Simulation summary

* SrRh2SiAs (I4mm), neutral Si vacancy, 25-atom cell, from the pure elements: SevenNet-0 (machine-learned potential) formation energy 2.36 eV
* Nb2ZnAl3 (P6_3/mmc): PET-MAD-S 1.6 (machine-learned potential) shear modulus (Hill average) 98.94 GPa, Young's modulus (Hill average) 240.4 GPa, elastic constant C11 270.7 GPa, elastic constant C12 60.38 GPa, elastic constant C13 78.14 GPa, elastic constant C33 291.8 GPa